Task: estimate the r2SCAN meta-GGA result for an O atom (bonded to 1 In, 1 Ga and 1 Zn; 2.63 Å from the defect) at an O vacancy holding one H (charge -1; as H on metal; the missing O was bonded to 1 Ga and 3 Zn; nearest metals Zn at 1.5 Å, Ga at 1.7 Å, Zn at 2.0 Å, Zn at 2.3 Å and Ga at 3.5 Å) in amorphous InGaZnO_x (In/Ga/Zn molar ratio 1/3/6) (remark: such values missed their lab check; a learned potential made the glass; metals trap two of the electrons, and in HSE06 such forms are almost never as stable as charge +1).
Answer: ¹⁷O C_Q 5.04 MHz and electric field gradient asymmetry parameter 0.63

Task: estimate the r2SCAN with semicore states result for an O atom (bonded to 3 In at 2.00 to 2.09 Å) in amorphous InGaZnO_x (In/Ga/Zn molar ratio 4/1/1) (defect-free, quenched sample 6) (remark: such values missed their lab check; a learned potential made the glass).
Answer: ¹⁷O C_Q 4.13 MHz

Q: What does LAK on r2SCAN geometries give for an O atom (bonded to 3 In at 2.05 to 2.18 Å) in amorphous indium zinc oxide with an atomic In:Zn ratio of 5:1 (defect-free, quenched sample 6) (remark: such values missed their lab check; a learned potential made the glass)?
A: The ¹⁷O C_Q is 1.78 MHz.

Task: estimate the HSE06 on r2SCAN geometries result for an O atom (bonded to 3 In and 1 Zn; 2.63 Å from the defect) at an O vacancy holding two H (charge +2; as one H on metal and a hydroxyl; the missing O was bonded to 3 In and 1 Zn; nearest metals In at 2.1 Å, In at 2.2 Å, Zn at 2.7 Å, In at 2.7 Å and Zn at 2.9 Å) in amorphous In-Ga-Zn oxide (In:Ga:Zn = 3:1:1) (remark: such values missed their lab check; a learned potential made the glass).
Answer: ¹⁷O C_Q 1.03 MHz